Calculated properties

| crystal | space group | theory | net spin moment [μ_B/atom] |
|---|---|---|---|
| Sc5Sb4Se | Immm | r2SCAN meta-GGA | 0.0 |